First-principles data

interstitial metal atom, Ir, in a-SiN:H with hydrogen concentration of 20 at.%, cell average, taking the minimum-energy configuration from each cell | r2SCAN (remark: not checked against measurements; the glass is a bond-switching model) | transition level ε(−/+) measured from the VBM: 1.64 eV
displacement of 2 H$_2$O from [Mg(H$_2$O)$_6$]²⁺(aq) by C$_2$H$_6$O$_7$P$_2$²⁻(aq) to form [Mg(C$_2$H$_6$O$_7$P$_2$)(H$_2$O)$_4$](aq), ligand, in any protonation state: 1-hydroxyethane-1,1-diphosphonate | PBE0-D3(BJ)/SMD//B3LYP-D4 with 12 explicit outer waters (remark: the same calculation in ωB97M-V/SMD missed its lab check; the method's mean absolute error on like measurements is 2.2 log units) | base-10 logarithm of the binding constant K at 25 °C: 8.1
D022 Al$_3$Hf, r2SCAN-relaxed structure | HSE06 | ρ₀λ product along a (constant mean free path approximation): 14.9 ×10⁻¹⁶ Ω m² | c-axis ρ₀λ figure of merit in the constant-mean-free-path approximation: 16.3 ×10⁻¹⁶ Ω m² | ρ·λ (constant-MFP model, with ρ taken as 3/Tr σ): 15.3 ×10⁻¹⁶ Ω m²
tetragonal CuAl$_2$ intermetallic [I4/mcm, tetragonal], freestanding 1.12 nm thick membrane with (101) surface orientation, made, 18 atomic layers, Al termination top and bottom, bulk-truncated d$_{12}$(Al–Cu) = 0.34 Å, 300 K, I ∥ [1$\bar{1}$$\bar{1}$], site-projected within atomic spheres | r2SCAN (remark: partly reconstructed from the ideal cut) | layer-resolved ballistic conductance fraction (layer 7 from the top, Al plane): 3.6 % | layer-resolved ballistic conductance fraction (layer 8 from the top, Cu plane): 9.8 % | layer-resolved ballistic conductance fraction (layer 9 from the top, Al plane): 4.3 %
L12 ScPd$_3$ | r2SCAN + spin-orbit coupling (remark: not checked against measurements) | square of the Drude plasma energy, (ħω_p)²: 22.8 eV²
Ru(hfac)2(CO)2 adsorbed on Ru(0001), hfac: hexafluoroacetylacetonate | rev-vdW-DF2 | largest C-F bond length inside the adsorbate: 1.39 Å
Al2O3 on GaN(0001), O atom (bonded to 3 Al at 1.68 to 1.98 Å; 2.6 Å from the defect's centre; 2.9 Å into the amorphous Al2O3 from the interface at the Ga face (0001) of GaN) at an O vacancy (charge +2; 4.8 Å into the amorphous Al2O3 from the interface at the Ga face (0001) of GaN) in a stack | HSE06 (remark: one small model of the interface; the glass has partly ordered; includes a wider rearrangement of the stack) | IAO atomic charge of oxygen in the electronic ground state: -0.89 e
non-crystalline InGaZnO$_4$, O atom (bonded to 2 In and 1 Ga; 2.88 Å from the defect) at an O vacancy (charge 0; the missing O was bonded to 3 In; nearest metals In at 1.7 Å, In at 1.8 Å, In at 2.1 Å, Zn at 3.1 Å and In at 3.2 Å) | r2SCAN (remark: such values missed their lab check; a learned potential made the glass) | ¹⁷O C_Q: 5.55 MHz | quadrupolar asymmetry: 0.14
the aqueous cleavage of the Si-N bond of SiF3-NHSiH3 (a cluster model of silicon nitride) by water (helped by HF), 3 further explicit waters, etchant at 1 mol/L, associative path | ωB97M-V/SMD//B3LYP-D4 (remark: this method missed its lab check; the change with temperature is unreliable; another path, with a much lower barrier, may be taken instead; rough, as its top isn't a saddle; ωB97M-V's Si-N barriers are far below those from measured etch rates) | ΔG‡(80 °C, largest rise from reactants or any earlier minimum): 40.0 kJ/mol | lg(k/s⁻¹) per bond from Eyring theory at 80 °C and c(etchant) = 1 mol/L: 7.0
the reaction MoF* + H* → Mo* + HF* on Mo/Si-terminated tetragonal MoSi2(110) | harmonic transition-state theory on r2SCAN+rVV10//rev-vdW-DF2 (remark: the same calculation in rev-vdW-DF2 missed its lab check on barriers; the saddle is only one stage's, and another may be higher; DFT didn't follow the whole path) | 200 °C forward rate constant per site at unit coverages, log10(k/s⁻¹): -8.1 | 300 °C forward rate constant per site at unit coverages, log10(k/s⁻¹): -4.4 | 400 °C forward rate constant per site at unit coverages, log10(k/s⁻¹): -1.8 | common logarithm of the rate constant of the back reaction in s⁻¹ per site, at 300 °C and unit coverages: 11.7
monoclinic ZrO$_2$ [P2$_1$/c, monoclinic], titanium incorporated on the zirconium sublattice (Ti$_{\mathrm{Zr}}$), charge -2, spin 1, about C1 symmetry, nucleus: O with 3 Zr at 2.10 to 2.22 Å and 1 Ti at 2.25 Å, 2.25 Å from the atom with the most spin | HSE06 | ¹⁷O isotropic hyperfine coupling constant: 1.50 MHz | anisotropic ¹⁷O hyperfine coupling constant b (A∥ = a + 2b): -1.30 MHz | C$_Q$(¹⁷O): 0.36 MHz | η$_{EFG}$: 0.29 | spin density integrated over the atom's Voronoi cell: 0.039 electrons | PAW-sphere p spin population of the atom: 0.002 electrons
gas-phase electron-impact dissociative ionization e + PH$_2$(NH$_2$) → PH$_2$⁺ + NH$_2$ + 2e | PBE0-D3(BJ)//ωB97X-D3(BJ) (remark: not checked against measurements) | E$_{th}$ (thermochemical, 0 K): 13.12 eV
vacancy-compensated Fe-doped Pca2₁ Hf$_{0.5}$Zr$_{0.5}$O$_2$, Fe on 18.8% of cation sites and vacancies on 4.69% of O sites, σ = 0, single SQS configuration, Hf$_{13}$Zr$_{13}$Fe$_6$O$_{61}$ | r2SCAN (remark: an electronic state is unsure) | orientationally averaged static dielectric constant, clamped cell: 25.1 | static dielectric constant along the long a axis at fixed strain: 22.4 | static dielectric tensor component ε$_{22}$ at constant strain: 26.2 | clamped static relative permittivity along the polar axis c: 26.5
substitutional Hf at a top-layer Si site of the Si-terminated IrSi(011) surface, lattice parameters b < a < c | r2SCAN+rVV10 on rescaled rev-vdW-DF2 geometries (remark: the same calculation in rev-vdW-DF2 missed its lab check on pure metals; reference state: a whole plane shifted sideways, so it may depend on the slab's size) | seg. energy (ref. like site at depth 4.5 Å, negative favors this site): -0.41 eV
Si at the Σ13 (431)[-111] symmetric tilt grain boundary in bcc Mo, substituting for Mo, 3.95 solute atoms per nm² | LAK + Landauer transport (remark: the same calculation in r2SCAN missed its lab check on pure metals' clean boundaries; may not be converged) | additional specific resistance due to the solute: 0.293 fΩ m² | AR: 1.16 fΩ m² | 1 − T̄ (T̄ = mean electron transmission probability): 56.8 % | Landauer conductance per unit area: 0.4915 ×10¹⁵ S/m²
wurtzite Al$_{0.75}$Sc$_{0.25}$N doped with O (12.5% of anion sites), charge-compensated by cation vacancies (4.17% of cation sites), σ = 0, single SQS configuration, Al$_{34}$Sc$_{12}$N$_{42}$O$_6$ | PBEsol | basal-plane static dielectric constant at fixed strain: 9.24 | ε$_∥$(0) for E ∥ c at fixed strain: 12.45
a vacancy on an outer site of N in free-standing monolayer WSi2N4 | HSE06 (remark: such values missed their lab check) | transition level ε(0/+) measured from the VBM: 0.31 eV | transition level ε(0/+) measured down from the CBM: 2.32 eV | vacuum-aligned ε(+1/0): -5.17 eV | transition level ε(−/0) measured from the VBM: 1.30 eV | transition level ε(−/0) measured down from the CBM: 1.34 eV | vacuum-aligned ε(0/-1): -4.18 eV
polar orthorhombic (Pca21) ZrO2 with Gd on 6.25% of the cation sites, Ti on 3.12% of the cation sites and compensating vacancies on 1.56% of the O sites, stress-free, one quasi-random Zr29Gd2TiO63 cell | PBEsol (remark: not checked against measurements) | direction-averaged optical permittivity: 5.48
SiF$_4$ on am-Al$_2$O$_3$ with a surface OH concentration of 7.2×10¹⁴ cm⁻², intact molecule, surface coverage 0.90 nm^-2 | r2SCAN+rVV10 (remark: one small patch, and a learned potential made the glass; the surface is metastable, as it has a lower form; a bond of the surface opens) | shortest bond length between an Si atom of the adsorbate and an O atom of the surface: 1.75 Å | shortest donor-H-to-acceptor distance in O-H···F hydrogen bonds from the surface: 2.08 Å | largest Si-F bond length change, adsorbed minus free molecule: 0.135 Å
polar orthorhombic (Pca21) Hf$_{0.5}$Zr$_{0.5}$O$_2$ with Al on 12.5% of the cation sites and Ta on 12.5% of the cation sites, mechanically free, single SQS configuration Hf$_{12}$Zr$_{12}$Al$_4$Ta$_4$O$_{64}$, uniform polarization flip, spacer layers turn polar and polar layers turn into spacers | PBEsol (remark: the same calculation in r2SCAN+rVV10 missed its lab check; real films switch at far lower fields) | intrinsic coercive field for forward switching, from the steepest slope of the energy path: 6.1 MV/cm | intrinsic switching field from the maximum slope of the energy path, backward: 5.6 MV/cm
tetragonal Sc$_3$MgRu$_2$ intermetallic [P4/mmm, tetragonal] | TASK (remark: not checked against measurements) | G/A (ballistic) across (001): 0.510 ×10¹⁵ S/m² | G/A (ballistic) across (100): 0.523 ×10¹⁵ S/m² | G/A (ballistic) across (110): 0.598 ×10¹⁵ S/m² | G/A (ballistic) across (101): 0.565 ×10¹⁵ S/m² | G/A (ballistic) across (111): 0.612 ×10¹⁵ S/m² | direction-averaged specific Sharvin conductance: 0.597 ×10¹⁵ S/m²
3C-SiC [F$\bar{4}$3m, cubic], gallium incorporated on the silicon sublattice (Ga$_{\mathrm{Si}}$), chemical potentials referenced to the elemental phases | HSE06 (remark: not converged with the cell's size; not checked against measurements) | formation energy E$_f$ of the defect with charge 0 for a Fermi level at the top of the valence band: 3.02 eV
the reaction SiF* → F* + Si* on Ni/Si-terminated NiSi(010) (axes b < a < c) | optB88-vdW//rev-vdW-DF2 (remark: the same calculation in rev-vdW-DF2 missed its lab check) | forward activation barrier from the adsorbed reactant: 0.77 eV
atomic Br adsorbed on Mo/N-terminated β-Mo2N(001) | detailed balance with unit sticking on r2SCAN+rVV10//rev-vdW-DF2 (remark: the same calculation in rev-vdW-DF2 missed its lab check on binding energies) | log₁₀ of the desorption rate coefficient in s⁻¹ at 200 °C: -30.0 | log₁₀ of the desorption rate coefficient in s⁻¹ at 300 °C: -22.3 | log₁₀ of the desorption rate coefficient in s⁻¹ at 400 °C: -17.0